First-principles data

- Ti₄CdAlC₂ [P6̄m2], (101̄0) in-plane biaxial strain of +0.8%: DFT (PBEsol) D(E) averaged from about 0.2 eV below to about 0.2 eV above EF 0.528 states/eV per atom, energy difference ΔE with respect to the unstrained lattice 1.502 meV/atom, mean biaxial stress (tension positive) 2.265 GPa